Calculated properties

La4CuP4O [P2/m] by r2SCAN+rVV10 → calculated band gap 0.00 eV
CuFe2HfC2O4F12 [C2/c] by DFT-HSE06 → calculated band gap 4.39 eV
Cd2BeTe3 [Cmc21] by DFT-HSE06 → calculated band gap 2.26 eV
TiRuTeO7 [P21] by r2SCAN+rVV10 (remark: without spin-orbit coupling) → calculated band gap 0.05 eV
Fe6Al9Ge [P4/nmm] by DFT-r2SCAN → calculated band gap 0.00 eV
Sc2Pd5Bi3 [Pc] by r2SCAN+rVV10 → calculated band gap 0.00 eV
KZnGaP2 [I-4m2] by DFT-HSE06 → calculated band gap 0.84 eV
Cu3AlO6 [P-3m1] by DFT-r2SCAN → calculated band gap 0.21 eV
Ti2BC [Cmcm] by DFT-r2SCAN → calculated band gap 0.00 eV
Sr2TeO5 [P21/c] by DFT-r2SCAN → calculated band gap 3.18 eV
Ag3CuTeS [P4332] by HSE06+D3 → calculated band gap 0.76 eV
Pd12Ag6Hg14Cd15S10 [P-4m2] by DFT-HSE06 → calculated band gap 0.00 eV
NaAgCuAuS2 [P4/nmm] by DFT-r2SCAN → calculated band gap 0.00 eV
CrVO4-type aluminum phosphate by DFT-HSE06 → calculated band gap 7.26 eV; vs expt.: AlPO4 (phase not stated): optical gap = 8.1 eV
alpha-tetraphosphorus pentasulfide by DFT-HSE06 → calculated band gap 3.18 eV
CsBaSi2NH6F22 [P1] by DFT-HSE06 → calculated band gap 6.94 eV